Q: What does ωB97M-V/SMD//B3LYP-D4 give for the second transition state in the aqueous cleavage of the Si-C bond of Si(OH)-CH2 at a corner of the cage Si4(CH2)6, whose other corners bear H (a cluster model of SiC) by OH⁻ (3 further explicit waters, etchant at 1 mol/L, associative path; at this point: Si-C breaks and H transfer)?
A: The Wiberg index of the scissile Si–C bond to the leaving group is 0.18, the intrinsic atomic orbital partial charge on the central silicon atom is 1.65 e and the charge of the departing C atom in the intrinsic atomic orbital basis is -1.22 e.

Task: estimate the ωB97M-V/SMD//B3LYP-D4 result for the intermediate in the aqueous cleavage of the Si-C bond of Si(CH3)(OH)2-CH3 (a cluster model of a low-k organosilicate) by HF2⁻ (3 further explicit waters, etchant at 1 mol/L, associative path; at this point: adduct).
Answer: Wiberg index of the scissile Si–C bond to the leaving group 0.79, intrinsic atomic orbital partial charge on the central silicon atom 1.71 e, charge of the departing C atom in the intrinsic atomic orbital basis -0.91 e and WBI of the newly formed Si–F bond 0.46